DFT results

clean Cu(110), ordered monolayer of the amine C10H6F17N (R-NH2 → RNH2*, R = 1H,1H,2H,2H-perfluorodecyl), areal density 2.79 nm⁻², 1-molecule supercell
functional: rev-vdW-DF2
remark: this kind of calculation missed its lab check; such changes were mostly too negative; a thicker slab binds a little more weakly
ΔWF upon coating: -1.02 eV

bare TiN(100), ordered monolayer of the carboxylic acid C12H25NO2 (R-COOH → RCOO* + ½ H2, R = 11-aminoundecyl), 4.48 molecules per nm², 2 per cell
functional: r²SCAN+rVV10 on rev-vdW-DF2 geometries
remark: this kind of calculation missed its lab check; such changes were mostly too negative
ΔWF upon coating: -0.63 eV

clean Au(111), ordered monolayer of the alcohol C12H26O (R-OH → RO* + ½ H2, R = dodecyl), areal density 4.58 nm⁻², 1-molecule supercell
functional: rev-vdW-DF2
remark: this kind of calculation missed its lab check; such changes were mostly too negative; without the herringbone reconstruction
ΔWF upon coating: -0.93 eV

clean Ta(110), ordered monolayer of C6H6O (R-OH → RO* + ½ H2, R = phenyl), areal density 3.72 nm⁻², 2-molecule supercell
functional: BEEF-vdW on rev-vdW-DF2 geometries
remark: this kind of calculation missed its lab check; such changes were mostly too negative; a ring has leant over, and binds through its carbons
ΔWF upon coating: -1.76 eV

uncoated RuAl(110) substrate, ordered monolayer of the thiol C18H38S (R-SH → RS* + ½ H2, R = octadecyl), areal density 3.99 nm⁻², 1-molecule supercell
functional: rev-vdW-DF2
remark: this kind of calculation missed its lab check; r2SCAN+rVV10's magnetism here may be an artefact; such changes were mostly too negative
ΔWF upon coating: -1.24 eV

Si(111), with one OH on each top Si atom, ordered monolayer of the silanetriol C18H40O3Si (O-H* + R-Si(OH)3 → O-Si(OH)2R* + H2O, R = octadecyl), 3.13 molecules per nm², 2 per cell
functional: r²SCAN+rVV10 on rev-vdW-DF2 geometries
remark: this kind of calculation missed its lab check; such changes were mostly too negative; the silanes aren't cross-linked
work function shift ΔΦ on coating (vacuum-level step, excluding band bending): 0.04 eV

clean Ru(0001), ordered monolayer of the amine C18H39N (R-NH2 → RNH2*, R = octadecyl), areal density 3.97 nm⁻², 1-molecule supercell
functional: optB88-vdW on rev-vdW-DF2 geometries
remark: this kind of calculation missed its lab check; such changes were mostly too negative; noisy by about 0.05 eV
ΔWF upon coating: -2.76 eV

clean Ag(111), ordered monolayer of the amine C4H11N (R-NH2 → RNH2*, R = butyl), areal density 5.56 nm⁻², 2-molecule supercell
functional: optB88-vdW on rev-vdW-DF2 geometries
remark: this kind of calculation missed its lab check; such changes were mostly too negative; noisy by about 0.05 eV; not every molecule is bonded to the surface
ΔWF upon coating: -1.84 eV

bare Ni(111), ordered monolayer of the sulfonic acid C6H6O3S (R-SO3H → RSO3* + ½ H2, R = phenyl), 4.81 molecules per nm², 2 per cell
functional: r²SCAN+rVV10 on rev-vdW-DF2 geometries
remark: this kind of calculation missed its lab check; such changes were mostly too negative
ΔWF upon coating: -2.74 eV

clean Rh(111), ordered monolayer of the alcohol C4H10O (R-OH → RO* + ½ H2, R = butyl), areal density 4.02 nm⁻², 1-molecule supercell
functional: r²SCAN+rVV10 on rev-vdW-DF2 geometries
remark: this kind of calculation missed its lab check; such changes were mostly too negative
ΔWF upon coating: -1.97 eV

bare GaN(10-10), ordered monolayer of the phosphonic acid C11H25O4P (R-PO(OH)2 → RPO3H* + H*, R = 11-hydroxyundecyl, H* on a surface anion), 4.06 molecules per nm², 2 per cell
functional: rev-vdW-DF2
remark: this kind of calculation missed its lab check; such changes were mostly too negative; protons moved, so the layer isn't quite the equation's product
work function shift ΔΦ on coating (vacuum-level step, excluding band bending): 1.40 eV

clean Ir(111), ordered monolayer of the carboxylic acid C13H23F3O2 (R-COOH → RCOO* + ½ H2, R = 12,12,12-trifluorododecyl), areal density 3.93 nm⁻², 1-molecule supercell
functional: BEEF-vdW on rev-vdW-DF2 geometries
remark: this kind of calculation missed its lab check; such changes were mostly too negative
ΔWF upon coating: -0.63 eV